Calculated properties

With bond-order (force field), we obtain for Cd₅Te₆Zn (space group #157) an atomic volume of 32.9 Å³ per atom.

Calculations on iridium diboride(100) (space group #59) (7.8 Å thick film) with HSE06 yield a D(E) averaged from about 0.2 eV below to about 0.2 eV above EF of 0.144 states/eV per atom.

With PBEsol, we obtain for RbAgAu2Se2 (space group C2/m) a longitudinal sound velocity vl (polycrystalline) of 1.860 km/s, a polycrystalline transverse sound velocity of 1.036 km/s and a Debye temperature from elastic constants of 112.3 K.

With PBEsol, we obtain for Ga₂YZn₂ (space group #129) a lowest zone-center optical phonon frequency (negative if imaginary) of 62.13 cm-1.

Calculations on MoZn₂Zr₃ (space group #65) with r²SCAN+SOC yield a heat of formation of -0.23 eV per atom.

Calculations on a (112̄0)-oriented slab of Al₃Pt₂ (film thickness ~8 Å) with PBEsol yield a D(E) averaged from about 0.2 eV below to about 0.2 eV above EF of 0.276 states/eV per atom.

Calculations on a (110)-oriented slab of AlCu₄ (parent-cubic {210} orientation, thickness of about 12 Å, with replacement of the outermost copper by nickel) with optPBE-vdW yield an electron work function of 4.65 eV.

Calculations on Cd substituting for Zn (next to 6 Ag and 4 Zn) in SrAg7Zn5 (space group C2) (1 in 10) with HSEsol yield a D(E) averaged from about 0.4 eV below to about 0.4 eV above EF of 0.299 states/eV per atom.

With SCAN+rVV10, we obtain for Sb₂Sc₂YZr(100) (space group #107) (6.2 Å thick film) (remark: doubtful: it includes the strain energy of another functional's geometry) a surface energy of 1.34 J m⁻².

Calculations on BaNbO₆PbTa (space group #139) with BEEF-vdW yield a D(E) averaged from about 0.4 eV below to about 0.4 eV above EF of 0.326 states/eV per atom.

With r²SCAN+D3(BJ), we obtain for tin at the sulfur position in germanium disulfide (space group #137) (1/16 substitution) a lattice parameter a of 3.502 angstrom, a unit cell dimension c of 11.41 angstrom, a mean dopant-site bond length (CN = 2) of 2.690 angstrom and a relative change in volume per atom of 5.486 %.

With PBEsol, we obtain for silver at the palladium position (12-fold site) in AlPd₅Y (space group #123) (1/20 substitution) a substitution energy E_sub of 0.36 eV.

With LDA, we obtain for neutral germanium on the gold site (site 4 of 7) in Au₁₄CuGe (space group #38) (32-atom supercell, referenced to the pure elements) (remark: doubtful: it includes the strain energy of another functional's geometry) a ΔEf of 0.12 eV.

With HSE06, we obtain for AgBa₄Mg₃ (space group #123) a D(E) averaged from about 0.2 eV below to about 0.2 eV above EF of 0.825 states/eV per atom.

With HSE06, we obtain for germanium at the arsenic position in AsSn₂Te (space group #160) (1/7 substitution) a substitution energy E_sub of 0.61 eV.

Calculations on lanthanum at the yttrium position in FePt₃Si₄Y₂ (space group #21) (1/6 substitution) with HSE06 yield a D(E) averaged from about 0.4 eV below to about 0.4 eV above EF of 0.291 states/eV per atom.